Computed values

amorphous-phase InGaZnO4, O atom (bonded to 1 In, 1 Ga and 1 Zn; 2.27 Å from the defect) at interstitial H (charge +1; as a hydroxyl; nearest metals Zn at 2.2 Å, Ga at 2.3 Å, In at 2.4 Å, In at 2.6 Å and Zn at 2.7 Å) by DFT-r2SCAN (remark: not checked against measurements; a learned potential made the glass; without the cell's charged background, about 0.2 eV higher per unit of positive charge; with the core hole its sign may differ) → initial-state O 1s core-level shift (CLS) from the mean O binding energy in the defect-free film -0.10 eV, initial-state ΔBE(O 1s) vs. the same atom without the defect 0.12 eV
(101)-oriented α-cristobalite SiO2 with a single-silanol surface concentration of 4.9 × 10¹⁴ cm⁻², Al atom (bonded to 3 C, and to O of the surface) of intact adsorbed Al(iBu)3, coverage 0.61 × 10¹⁴ cm⁻² by PBEsol ΔSCF on r2SCAN+rVV10 geometries (remark: its lab check passed, but had no case like this; its calibration, in a metal, may not carry over) → Al 2p3/2 XPS peak position on a binding-energy scale zeroed at the adsorbate-free surface's vacuum level and calibrated with one measured line 77.57 eV
2H-WSe2 in P63/mmc, Ca on W's site by DD-RSH-CAM → d_min(Ca–Se), q = 0 2.69 Å, displacement of Ca from the lattice site in charge state 0 0.03 Å, d_min(Ca–Se), q = -1 2.69 Å, displacement of Ca from the lattice site in charge state -1 0.02 Å
N2H4 adsorbed on a free sheet of graphene, coverage 0.77 per nm², intact by r2SCAN+rVV10 → E_slab+ads − E_slab − E_ads,free -0.23 eV
Ag grown pseudomorphically on Pd(100) by RPBE (remark: the same calculation in r2SCAN+rVV10 missed its lab check on wetting; the slab's magnetism may be an artefact) → per-atom energy of added monolayer 3 with the unstrained bulk metal as zero 0.03 eV
amorphous mixed oxide of indium, gallium and zinc in the atomic proportions 1:3:6, Zn atom (bonded to 4 O at 1.89 to 2.32 Å), melt-quench model no. 2, without defects by HSE06 on r2SCAN geometries (remark: such values missed their lab check; a learned potential made the glass) → electric quadrupole interaction constant C_Q(⁶⁷Zn) 35.3 MHz
gaseous pyrrole, N atom (bonded to H and 2 C), isolated molecule by PBEsol ΔSCF on r2SCAN+rVV10 geometries → N 1s core ionization energy (vacuum-level reference, calibrated using one measured peak) 406.24 eV, N 1s binding energy shift relative to N bonded to 3 H in gas-phase NH3 0.72 eV
P21/c monoclinic phase of Hf0.5Zr0.5O2 with Ge dopants occupying 25% of cation sites, σ = 0, single SQS configuration, Hf12Zr12Ge8O64 by r2SCAN+rVV10 (remark: the monoclinic phase is strongly distorted) → density (ρ) 7.522 g/cm³, effective infrared-active mode frequency 311 cm-1
GaAs in F-43m, in tension along [221], other stresses relaxed by DFT-r2SCAN → frequency of the softest non-translational phonon mode in a small supercell under 15% tensile strain (negative values denote imaginary modes) 1.99 THz
an isolated pair of neutral H and Zn atoms, lowest electronic state found by scalar-relativistic r2SCAN → highest occupied molecular orbital energy at a separation of 0.05 Å -3.31 eV, highest occupied molecular orbital energy at a separation of 0.07 Å -3.29 eV, highest occupied molecular orbital energy at a separation of 0.1 Å -3.27 eV, highest occupied molecular orbital energy at a separation of 0.125 Å -3.26 eV, highest occupied molecular orbital energy at a separation of 0.15 Å -3.27 eV, highest occupied molecular orbital energy at a separation of 0.2 Å -3.30 eV
Si on the Mo site at the (103)[010] symmetric tilt grain boundary in C11b MoSi2, one antisite atom per 0.99 nm² by RPBE (remark: not checked against measurements) → change in interfacial cohesion per antisite atom from the Rice-Wang thermodynamic model (negative = embrittling), antisite atom relaxed to its most stable site on either fracture surface -2.93 eV
*CH3N → *CH3 + *N on RuAl(100) (Al-terminated) by r2SCAN+rVV10//rev-vdW-DF2 (remark: not checked against measurements) → ΔE_r (each adsorbed species calculated separately) -0.21 eV